{"formula": "zinc-blende GaAs", "sg": "F-43m", "case": "Au on Ga's site, charge +1, spin 3/2, about C3v symmetry, nucleus: As with 4 Ga at 2.45 to 2.46 Å, 6.17 Å from the atom with the most spin, mean of 3 alike", "xc": "HSE06 hybrid DFT", "remark": "the ground state is unsure; the isotropic part lacks core polarization; in a test radical the isotropic part was over 25% off the all-electron value", "principal ⁷⁵As hyperfine value (smallest in size) [MHz]": 3.90, "principal ⁷⁵As hyperfine value (middle in size) [MHz]": 4.30, "principal ⁷⁵As hyperfine value (largest in size) [MHz]": 18.8}